When the (01-11) surface of Th2Pa2O9 (P-3m1) is calculated with DFT-r2SCAN, the γ_surf is 0.9 J m⁻². We ran DFT-r2SCAN on the MgIn2GeN4 (112) surface (I-42m, no. 121) (remark: may be polar) and found that its γ_surf is 2.1 J m⁻². We ran r2SCAN+rVV10 on the Se2O5 (10-2) surface (P2_1/c, no. 14) and found that its γ_surf is 0.2 J m⁻². When the (0001) surface of Ti2Au3C (P63/mmc) is calculated with DFT-r2SCAN, the γ_surf is 0.9 J m⁻². When a (310) slab of MgZr2O5 (magnesium zirconium oxide) (C2/c, no. 15) is calculated with DFT-r2SCAN, the γ_surf is 1.1 J m⁻². When a (001) slab of RbMnZnAs2 (rubidium manganese zinc arsenide) (Pnma, no. 62) is calculated with DFT-r2SCAN, the γ_surf is 0.4 J m⁻². When a (10-12) slab of ZrMoN2 (zirconium molybdenum nitride) (P6_3/mmc, no. 194) is calculated with DFT-r2SCAN, the γ_surf is 1.5 J m⁻². When the (001) surface of Ba16W7ReO39N (Cm) is calculated with DFT-r2SCAN, the γ_surf is 0.5 J m⁻². We ran DFT-r2SCAN on the (001) surface of CsNaGeSi5As6 (P21/m) and found that its γ_surf is 0.2 J m⁻². We ran DFT-r2SCAN on the (331) surface of MnPd7 (Fm-3m) and found that its γ_surf is 1.8 J m⁻². When the (111) surface of thortveitite-type In2Ge2O7 (C2/m) is calculated with DFT-r2SCAN, the γ_surf is 1.1 J m⁻². We ran DFT-r2SCAN on a (10-10) slab of TlNbO3 (thallium niobium oxide) (R3m, no. 160) and found that its γ_surf is 0.5 J m⁻². When a (01-15) slab of Co3Al4 intermetallic (R-3m, no. 166) is calculated with DFT-r2SCAN, the γ_surf is 2.1 J m⁻². We ran DFT-r2SCAN on a (11-23) slab of Mn2Ni3Si (manganese nickel silicide) (P6_3/mmc, no. 194) and found that its γ_surf is 2.2 J m⁻². We ran DFT-r2SCAN on a (110) slab of Sc7Pd40AlSn8 intermetallic (I4/mmm, no. 139) and found that its γ_surf is 1.5 J m⁻². When a (10-12) slab of Y7Pd3 intermetallic (P6_3mc, no. 186) is calculated with DFT-r2SCAN, the γ_surf is 1.1 J m⁻². We ran r2SCAN+rVV10 on the Tl2In2SeS3 (100) surface (Fmm2, no. 42) and found that its γ_surf is 0.3 J m⁻². We ran DFT-r2SCAN on a (11-21) slab of Al3TaN4 (aluminum tantalum nitride) (P3m1, no. 156) and found that its γ_surf is 2.1 J m⁻². We ran DFT-r2SCAN on a (210) slab of NdNi4In intermetallic (F-43m, no. 216) (non-spin-polarized) and found that its γ_surf is 1.6 J m⁻². When the (10-17) surface of Mg15BeO16 (R3m) is calculated with DFT-r2SCAN (remark: perhaps lowered by a distortion), the γ_surf is 1.6 J m⁻². When the LiGdHg14Be4Se20 (11-1) surface (P1, no. 1) is calculated with r2SCAN+rVV10, the γ_surf is 0.5 J m⁻². When the (22-1) surface of FePd13 (C2/m) is calculated with DFT-r2SCAN, the γ_surf is 1.6 J m⁻². When a (21-30) slab of La6IrGa2 intermetallic (P-62m, no. 189) is calculated with DFT-r2SCAN, the γ_surf is 0.8 J m⁻². We ran DFT-r2SCAN on a (100) slab of Ta2Au6Al intermetallic (Fmmm, no. 69) and found that its γ_surf is 1.2 J m⁻². We ran DFT-r2SCAN on the (01-1) surface of Tm3Bi13O24 (P1) and found that its γ_surf is 0.4 J m⁻². We ran DFT-r2SCAN on the (001) surface of Fe5Pd3 (C2/m) and found that its γ_surf is 1.7 J m⁻². When a (10-11) slab of YCu2 intermetallic (P6/mmm, no. 191) is calculated with DFT-r2SCAN, the γ_surf is 1.2 J m⁻². When the (102) surface of B5CN4 (Pmma) is calculated with DFT-PBEsol, the γ_surf is 3.5 J m⁻². When the TiTaFeCoAs2 (101) surface (Pmm2, no. 25) (non-spin-polarized) is calculated with DFT-r2SCAN (remark: may be polar), the γ_surf is 2.2 J m⁻². When a (01-11) slab of Ba2MgCl6 (barium magnesium chloride) (P-3, no. 147) is calculated with r2SCAN+rVV10, the γ_surf is 0.4 J m⁻². We ran DFT-r2SCAN on the (11-20) surface of Y3IrPd3 (R-3) and found that its γ_surf is 1.3 J m⁻². When a (10-17) slab of Mg3Ni5Pt intermetallic (R-3m, no. 166) is calculated with DFT-r2SCAN, the γ_surf is 1.9 J m⁻².